Calculated properties

We ran DFT (r2SCAN) on TiNbFe in Imma, No. 74 (remark: without LO-TO splitting) and found that its highest zone-center phonon is 346 cm⁻¹.
We ran DFT (r2SCAN) on LaScGa$_{2}$ in P4/mmm, No. 123 (remark: without LO-TO splitting) and found that its highest zone-center phonon is 201 cm⁻¹.
When ScIr2AgB2 in Cmmm is calculated with hybrid DFT (HSE06) (remark: without LO-TO splitting), the highest zone-center phonon is 672 cm⁻¹.
When ordered Hg$_{0.5}$Mg$_{0.5}$S$_{0.75}$Se$_{0.25}$ in Pmm2, No. 25 (on the lattice of Cd2Mg2S3Se) is calculated with DFT-PBEsol (remark: without LO-TO splitting), the highest zone-center phonon is 359 cm⁻¹.
When In$_{2}$BiSbSe$_{4}$ in P2/m, No. 10 (+1.6% biaxial strain in the (001) plane) is calculated with PET-OMAD-S (machine-learned potential) (remark: without LO-TO splitting), the highest zone-center phonon is 147 cm⁻¹.
We ran hybrid DFT (HSE06) on ZrSiNbN3 in P3m1 (remark: without LO-TO splitting) and found that its highest zone-center phonon is 748 cm⁻¹.
We ran HSE12 on V$_{6}$CN$_{2}$ in P312, No. 149 (remark: without LO-TO splitting) and found that its highest zone-center phonon is 742 cm⁻¹.
We ran PET-OMAD-S (machine-learned potential) on ordered Ge$_{0.75}$Sn$_{0.25}$O$_{2}$ in C2/m, No. 12 (remark: without LO-TO splitting) and found that its highest zone-center phonon is 785 cm⁻¹.
We ran r²SCAN+D3(BJ)-ATM on LiLuRuH$_{6}$ in F$\bar{4}$3m, No. 216 (remark: without LO-TO splitting) and found that its highest zone-center phonon is 1964 cm⁻¹.
When Ag$_{2}$Bi$_{2}$O$_{2}$SSe in P4mm, No. 99 is calculated with rVV10 (remark: without LO-TO splitting), the highest zone-center phonon is 397 cm⁻¹.
When Mg4ZnO5 in I4/mmm is calculated with PET-OMat-S (machine-learned potential) (remark: without LO-TO splitting), the highest zone-center phonon is 618 cm⁻¹.
When CuInSiSe$_{4}$ in I$\bar{4}$, No. 82 is calculated with PET-MAD-S 1.6 (machine-learned potential) (remark: without LO-TO splitting), the highest zone-center phonon is 409 cm⁻¹.
We ran MACE-MPA-0 (machine-learned potential) on SrAlGaB$_{2}$O$_{7}$ in R3, No. 146 (remark: without LO-TO splitting) and found that its highest zone-center phonon is 1234 cm⁻¹.
When Al$_{3}$As$_{2}$Sb in P3m1, No. 156 is calculated with PET-OMAD-S (machine-learned potential) (remark: without LO-TO splitting), the highest zone-center phonon is 354 cm⁻¹.
When Cu4AlGaS6 in Cm (+2.4% biaxial strain in the (001) plane, other dimensions held) is calculated with DFT (r2SCAN) (remark: without LO-TO splitting), the highest zone-center phonon is 415 cm⁻¹.
When Mg2Hg2SSeTe2 in Cmm2 (on the lattice of Cd2Hg2SSeTe2) is calculated with PET-OMAD-S (machine-learned potential) (remark: without LO-TO splitting), the highest zone-center phonon is 301 cm⁻¹.
When ZnHfSb in P4/nmm, No. 129 is calculated with hybrid DFT (HSE06) (remark: without LO-TO splitting), the highest zone-center phonon is 192 cm⁻¹.
When ordered LiCl$_{0.5}$Br$_{0.5}$ in P$\bar{4}$m2, No. 115 (at 2 GPa) is calculated with DFT (r2SCAN) (remark: without LO-TO splitting), the highest zone-center phonon is 413 cm⁻¹.
We ran rVV10 on GeInSbSe in P3m1, No. 156 (remark: without LO-TO splitting) and found that its highest zone-center phonon is 235 cm⁻¹.
When MgCd$_{2}$S$_{3}$ in P3m1, No. 156 (-3% biaxial strain in the (0001) plane) is calculated with DFT-PBEsol (remark: without LO-TO splitting), the highest zone-center phonon is 386 cm⁻¹.
When RbHS (rubidium hydrosulfide) in Cmcm, No. 63 (+2% biaxial strain in the (001) plane, other dimensions held) is calculated with r²SCAN+D3(BJ) (remark: without LO-TO splitting), the highest zone-center phonon is 2640 cm⁻¹.
We ran DFT-PBEsol on ordered SrNiSi$_{2.5}$Ge$_{0.5}$ in Amm2, No. 38 (at 4 GPa) (remark: without LO-TO splitting) and found that its highest zone-center phonon is 382 cm⁻¹.
We ran DFT-PBEsol on Ba$_{2}$CuAu in P6$_{3}$/mmc, No. 194 (remark: without LO-TO splitting) and found that its highest zone-center phonon is 148 cm⁻¹.
We ran DFT (r2SCAN) on ordered PbS$_{0.25}$Te$_{0.75}$ in C2/m, No. 12 (remark: without LO-TO splitting) and found that its highest zone-center phonon is 155 cm⁻¹.
When Cr$_{2}$CSn in P6$_{3}$/mmc, No. 194 (on the lattice of V2CSn) is calculated with SevenNet-0 (machine-learned potential) (remark: without LO-TO splitting), the highest zone-center phonon is 562 cm⁻¹.
We ran SevenNet-l3i5+D3(BJ) (machine-learned potential) on LiSrBi in P6$_{3}$/mmc, No. 194 (remark: without LO-TO splitting) and found that its highest zone-center phonon is 324 cm⁻¹.
We ran GFN1-xTB (tight binding) on Pb$_{3}$SnSe$_{4}$ in R$\bar{3}$m, No. 166 (-1% biaxial strain in the (0001) plane) (remark: without LO-TO splitting) and found that its highest zone-center phonon is 204 cm⁻¹.
When TiAl3-type Pd$_{3}$In in I4/mmm, No. 139 is calculated with DFT (r2SCAN) (remark: without LO-TO splitting), the highest zone-center phonon is 199 cm⁻¹.
When SiGe9 in I-4m2 (-0.8% uniaxial strain along [110]) is calculated with GFN1-xTB (tight binding) (remark: without LO-TO splitting), the highest zone-center phonon is 313 cm⁻¹.
When ScFBrI in R3m, No. 160 is calculated with r²SCAN+D3(BJ) (remark: without LO-TO splitting), the highest zone-center phonon is 332 cm⁻¹.
We ran r²SCAN+D3(BJ) on AsSeI in P2$_{1}$/m, No. 11 (remark: without LO-TO splitting) and found that its highest zone-center phonon is 249 cm⁻¹.
When AuRhSe$_{2}$ in R$\bar{3}$m, No. 166 is calculated with DFT-PBEsol (remark: without LO-TO splitting), the highest zone-center phonon is 289 cm⁻¹.